DFT results

r2SCAN+SOC run on ZnAu8Hf2(010) surface (No. 71), 9.8 Å slab finished: electron work function = 4.87 eV
DFT-LDA run on Pt2CoRh(11-20) surface (No. 166), 8.1 Å slab finished: electron work function = 5.14 eV
HSE12 run on In6Ti5Hf(001) surface (No. 71), 19.0 Å slab finished: electron work function = 4.24 eV
GGA-PBEsol run on PdPtFe2(110) surface (No. 123), 5.7 Å slab finished: electron work function = 4.92 eV
PBEsol+D3(BJ) run on NpAsS(100) surface (No. 129), 9.5 Å slab finished: electron work function = 3.85 eV
optB88-vdW run on Zn5AuPd4(110) surface (No. 123), 4.1 Å slab finished: electron work function = 4.83 eV
r2SCAN meta-GGA run on NiCo2(001) surface (No. 141), 5.2 Å slab finished: electron work function = 4.57 eV
r2SCAN+rVV10 run on In6NiRh5(001) surface (No. 10), 6.8 Å slab (remark: doubtful: the k-mesh, or the interpolation on it, may be too coarse) finished: electron work function = 4.75 eV
DFT-LDA run on B2 ScZn (Pm-3m), (110) surface, 9.3 Å film finished: electron work function = 3.93 eV
r2SCAN meta-GGA run on SnCuNb(010) surface (No. 62), 3.9 Å slab finished: electron work function = 4.41 eV
HSEsol run on IrHfGe(100) surface (No. 62), 9.7 Å slab finished: electron work function = 3.16 eV
GGA-PBEsol run on half-Heusler PdZrGe(110) surface (No. 216), 6.5 Å slab finished: electron work function = 4.08 eV
v2-sregTM run on Hf3Co2Si4(110) surface (No. 12), 14.2 Å slab finished: electron work function = 3.88 eV
r2SCAN+rVV10 run on Co3Cu2Al8 (Cmmm), (110) surface, 6.5 Å film finished: electron work function = 4.33 eV
GGA-PBEsol run on In5N2P2Sb(100) surface (No. 119), 5.9 Å slab finished: electron work function = 4.41 eV
vdW-DF2 run on BaSrZn2SiSn (P3m1), (11-20) surface, 6.7 Å film finished: electron work function = 3.08 eV